| crystal | symmetry | system | theory | remark | average phonon-defect scattering rate at 1.5 THz due to the mass difference only [ns⁻¹] |
|---|---|---|---|---|---|
| indium gallium zinc oxide (ZnInGaO$_{4}$) | No. 160 | lanthanum-for-zinc substitution, ordered model, charge +1, no free-carrier scattering, 1e20 defects/cm³ | r2SCAN + T-matrix and Boltzmann transport | this method missed its lab check on dopants that give free carriers; the real, disordered material conducts heat much less well | 1.1 |